crystal & space group & functional & absorption of a small sphere in water (400 to 700 nm) [μm²/μm³] & absorption of a small sphere in water (700 to 1350 nm) [μm²/μm³] \\
\hline
intermetallic Li3Ni3Sn2 & R3m & r²SCAN & 28 & 6.0 \\
intermetallic Ta2ZnAl3 & P63/mmc & r²SCAN & 11 & 5.5 \\